{"compound": "zirconium tungsten oxide (Zr3WO8)", "space_group": "P1", "method": "DFT-PBE", "formation energy per atom [eV per atom]": -2.90}